the aqueous oxidation of the Si-H bond of SiH(SiH3)2-H (a cluster model of silicon) by H2O2 with NH3, 3 further explicit waters, etchant at 1 mol/L, its parts already together, multistep oxidation
functional: ωB97M-V/SMD//B3LYP-D4
remark: this method missed its lab check
contribution of the gas-phase electronic energy to Δ‡G at T = 25 °C: 66.3 kJ mol⁻¹
continuum solvation term of the activation Gibbs energy ΔG‡ at 25 °C: -9.3 kJ mol⁻¹
ZPE correction to the activation free energy at 25 °C: 3.0 kJ mol⁻¹
thermal enthalpy term in the activation free energy at 25 °C: 0.4 kJ mol⁻¹
ΔG‡ − ΔH‡ at 25 °C (entropic term, −TΔS‡): 52.5 kJ mol⁻¹

reduced-density amorphous InGaZnO4 (ρ = 5.53 g cm⁻³), Zn atom (bonded to 4 O; 2.54 Å from the defect) at interstitial H (charge +1; as a hydroxyl; nearest metals Zn at 2.5 Å, Ga at 2.5 Å, Zn at 2.5 Å, Ga at 2.7 Å and Zn at 3.0 Å)
functional: LAK on r2SCAN geometries
remark: such values missed their lab check; a learned potential made the glass
⁶⁷Zn C_Q: 24.3 MHz

gas-phase negative ion formation via e⁻ + BH2(SiH3) → BH(SiH3)⁻ + H
functional: B2GP-PLYP-D3(BJ)//ωB97X-D3(BJ)
remark: not checked against measurements
reaction threshold energy from thermochemistry at 0 K: 3.34 eV

reaction Al(CH3)2Cl(a) → Al(CH3)2(a) + Cl(a) on Al-terminated γ-TiAl(110)
functional: rev-vdW-DF2
TS Al···Cl distance (bond cleavage): 3.15 Å
magnitude of the imaginary vibrational wavenumber at the saddle point, slab kept rigid: 56 cm⁻¹
net adsorbate charge at the transition state from Bader analysis: -1.33 e
ZPE difference between transition state and initial state: -0.01 eV

surface of amorphous Al2O3, initially clean, on which O atoms at an areal density of 9.9 nm⁻² have each been replaced with 2 F, 1.11 nm² cell
functional: r2SCAN+rVV10
remark: a rebuilt layer, which a real surface needn't reach; one patch of a glass that a learned potential made; the slab may be too thin
Ev of the slab's upper half relative to E_vac: -9.13 eV
LUMO energy of the top half of the slab with respect to the vacuum level: -4.01 eV

polar orthorhombic (Pca21) HfO2 with Al on 6.25% of the cation sites and compensating vacancies on 1.56% of the O sites, (111) film at -1% biaxial strain, one quasi-random Hf30Al2O63 cell, uniform polarization reversal with the polar and spacer layers swapping roles
functional: r2SCAN+rVV10
mean anion displacement relative to the cations: 0.467 Å
path-averaged effective charge of an anion: -1.95 e

NH3* dissociation to NH2* + H* on F/Ir(111) with 7.8 F atoms/nm², 1.03 nm² cell
functional: harmonic transition-state theory on optB88-vdW//rev-vdW-DF2
remark: the same calculation in rev-vdW-DF2 missed its lab check on clean surfaces' barriers; any barrier to entering the layer is left out
common logarithm of the reaction probability per surface collision from the gas phase at 300 °C, layer blocking not included: 0.0

bixbyite diindium trioxide, H_i–Zn_In pair, charge +1, spin 1/2, on the In site with 6 O at a mean 2.19 Å, about C1 symmetry
functional: hybrid DFT (HSE06)
sum of H atomic spin populations: 0.00 electrons
sum of In atomic spin populations: -0.03 electrons
sum of O atomic spin populations: 1.02 electrons
sum of Zn atomic spin populations: 0.00 electrons

gaseous GeF(NH2), name: amidofluorogermanium
functional: B2GP-PLYP-D3(BJ)//ωB97X-D3(BJ)
remark: not checked against measurements
ionization energy without geometry relaxation: 10.38 eV
adiabatic ionization energy (AIE): 9.64 eV
EA (adiabatic): 0.09 eV
first VDE of the corresponding monoanion: 0.81 eV

Pt(111) slab, initially bare, with O surface coverage of 5.0 atoms per square nanometre, removal of one surface atom as PtO2(g), 0.80 nm² cell
functional: r2SCAN+rVV10
remark: not checked against measurements; an upper bound
removal energy of the most easily removed site found, with surface species providing any ligands: 5.10 eV

single sulfur atom on the (110) face of molybdenum
functional: r2SCAN+rVV10
shortest interatomic distance to Mo at the equilibrium adsorption site (lowest in energy): 2.39 Å
zad − z_top(clean) at the lowest-energy site: 1.71 Å
net atomic charge from Bader analysis at the most stable site: -0.91 e
adatom local spin magnetic moment, magnitude, by Hirshfeld analysis at the energetically most favorable site: 0.00 Bohr magnetons

oxygen vacancy in amorphous In–Ga–Zn–O (In:Ga:Zn = 2:1:2), 161-atom sample no. 6
functional: DD-PBE0
remark: a learned potential made the glass; not checked against measurements
depth of the thermodynamic transition level ε(+2/0) below the CBM, using the most stable site for each charge: -0.05 eV

amorphous InGaZnO_x (In/Ga/Zn molar ratio 5/1/6), O atom (bonded to 1 In, 1 Ga and 1 Zn; 3.90 Å from the defect) at interstitial H (charge +1; as a hydroxyl; nearest metals Zn at 2.4 Å, Zn at 2.4 Å, In at 2.5 Å, Zn at 2.8 Å and In at 2.9 Å)
functional: LAK on r2SCAN geometries
remark: such values missed their lab check; a learned potential made the glass
nuclear quadrupole coupling constant C_Q of ¹⁷O: 3.86 MHz

free pair of neutral molybdenum and antimony atoms, lowest electronic state found, relative to the separate atoms
functional: scalar-relativistic PBE0
remark: not checked against measurements
pair potential V(r) at r = 0.35 Å: 8399.3 eV
pair potential V(r) at r = 0.4 Å: 5762.5 eV
pair potential V(r) at r = 0.45 Å: 4132.5 eV
pair potential V(r) at r = 0.5 Å: 3069.5 eV
pair potential V(r) at r = 0.6 Å: 1766.1 eV
pair potential V(r) at r = 0.7 Å: 1024.0 eV

α-quartz silicon(IV) oxide, C_O center, in its lowest form at each charge
functional: DFT (r2SCAN)
remark: not checked against measurements
defect relaxation volume for q = 0: 11.0 Å³

Pca21-phase HfO2 with scandium on 6.25% of its cation sites, 1.56% of its O sites vacant to compensate and a further 3.12% vacant without compensation, stress-free, one quasi-random Hf30Sc2O61 cell, uniform polarization reversal with oxygen crossing the cation planes, through Pbcm
functional: HSE06 on r2SCAN+rVV10 geometries
remark: not checked against measurements
barrier height for polarization switching: 196.0 meV per formula unit